Computed values

Within RPBE//rev-vdW-DF2, the reaction Ti(N(CH3)2)3Cp(g) + 1/2 [AlI3]2(g) + 7/2 H2(g) → TiAl(s) + CpH(g) + 3 HN(CH3)2(g) + 3 HI(g) (remark: this method missed its lab check, putting depositions too far uphill) is found to have an electronic reaction energy of 3.44 eV, a reaction free energy with each gas at 1 bar (200 °C) of 1.89 eV, a reaction free energy with each gas at 1 bar (300 °C) of 1.52 eV and a reaction free energy with each gas at 1 bar (400 °C) of 1.18 eV.
Within r2SCAN-D4//ωB97X-D3(BJ), the gas-phase ion-pair formation e⁻ + TiF3(NMe2) → TiF3⁻ + NMe2⁺ + e⁻ (remark: not checked against measurements; a ground state's spin is unsure; the ion is taken intact, though it has a lower isomer) is found to have a thermochemical threshold energy at 0 K of 11.03 eV.